Computed values

NbTa$_{5}$Mo$_{6}$ [No. 71], applied [001]–[010] shear of +5.4% by HSE12s → theoretical band gap 0.00 eV